Computed values

We ran PET-OMAD-S (machine-learned potential) on Sn2SbAs in P4/mmm, #123 and found that its atomic volume is 25.8 A^3/atom.